Compound	Case	Method	Remark	Result
clean Sb-terminated Si(001)-(2×1)	neutral C atom on Si's site, 2.36 nm² surface cell	RPBE//r²SCAN+rVV10	r2SCAN+rVV10 missed its lab check	E_seg(9→3), inter-row site, negative = favourable 0.24 eV; E(layer 3, under a dimer row) − E(layer 9) -0.62 eV; E(layer 4, between dimer rows) − E(layer 9) 0.15 eV; E_seg, 9th → 4th layer, under a dimer row (negative if favorable) -0.39 eV; energy of the atom in the sixth layer relative to the ninth layer -0.03 eV
Cl-covered Si(001)-2×1	neutral S atom on Si's site, 2.36 nm² cell	RPBE//r²SCAN+rVV10	r2SCAN+rVV10 missed its lab check	E_seg(9→3), inter-row site, negative = favourable 0.09 eV; E(layer 4, between dimer rows) − E(layer 9) 0.00 eV; E_seg, 9th → 4th layer, under a dimer row (negative if favorable) -0.10 eV; energy of the atom in the sixth layer relative to the ninth layer 0.00 eV; segregation energy from the ninth atomic layer to the top atomic layer, with that site's Cl gone to the gas as ½ Cl2 (negative if favourable) 0.06 eV